Within HSE, Y2CoPtB [P4/mmm] (+1.5% biaxial strain in the (110) plane) is found to have a wavenumber of the lowest-lying optical phonon at the Brillouin zone centre (negative if imaginary) of -63.62 cm-1.
Within r²SCAN, Zn2SnSe4 [I-4] (at 6 GPa) is found to have a wavenumber of the lowest-lying optical phonon at the Brillouin zone centre (negative if imaginary) of 68.94 cm-1, an ε_∞ (isotropic average) of 7.674 and a mean long-wavelength refractive index of 2.770.
CoTeI [Pmmn] (at 1 GPa) was studied in rVV10, where its wavenumber of the lowest-lying optical phonon at the Brillouin zone centre (negative if imaginary) equals 51.99 cm-1.
Within GGA-PBEsol, ZrRuPdSi2 [I-4m2] is found to have a wavenumber of the lowest-lying optical phonon at the Brillouin zone centre (negative if imaginary) of 121.3 cm-1, a phonon-induced electrical resistivity parallel to the basal plane at 300 K of 26.57 μΩ cm, an e-ph resistivity at 300 K (I ∥ c) of 14.25 μΩ cm, an electron-phonon coupling constant λ of 0.402 and an electron mean free path at 300 K of 6.714 nm.
Within PET-OMat-S (machine-learned potential), TaW3Mo4 [Pmmm] (+0.75% biaxial strain in the (100) plane) is found to have a wavenumber of the lowest-lying optical phonon at the Brillouin zone centre (negative if imaginary) of 96.88 cm-1.
Within HSE, Pb2IrRhN2 [Pmmm] is found to have a wavenumber of the lowest-lying optical phonon at the Brillouin zone centre (negative if imaginary) of -27.46 cm-1.
Within r²SCAN, Al7P2As3Sb2 [R3m] (+3% biaxial strain in the (10-10) plane) is found to have a wavenumber of the lowest-lying optical phonon at the Brillouin zone centre (negative if imaginary) of 37.79 cm-1.
Within HSE, MgRuAl [Pmmm] is found to have a wavenumber of the lowest-lying optical phonon at the Brillouin zone centre (negative if imaginary) of 152.9 cm-1.
Within r²SCAN, YSi2NbO8 [I-4] is found to have a wavenumber of the lowest-lying optical phonon at the Brillouin zone centre (negative if imaginary) of 178.6 cm-1, an isotropic average of the lattice thermal conductivity tensor at 300 K of 10.49 W/(m·K), a 300 K lattice thermal conductivity (LTC) transverse to the c axis of 12.16 W/(m·K), a c-axis component of the lattice thermal conductivity tensor at 300 K of 7.164 W/(m·K) and an average κ_L at 300 K (isotopically pure) of 10.51 W/(m·K).
Within PET-MAD-S 1.6 (machine-learned potential), LaTaAs [P4/nmm] is found to have a wavenumber of the lowest-lying optical phonon at the Brillouin zone centre (negative if imaginary) of 81.75 cm-1.
Within HSE, FrFeF6 [R-3] (on the lattice of FrOsF6) is found to have a wavenumber of the lowest-lying optical phonon at the Brillouin zone centre (negative if imaginary) of 30.76 cm-1.
GaAlNP [R3m] (-0.5% biaxial strain in the (0001) plane) was studied in GGA-PBEsol, where its wavenumber of the lowest-lying optical phonon at the Brillouin zone centre (negative if imaginary) equals 115.8 cm-1.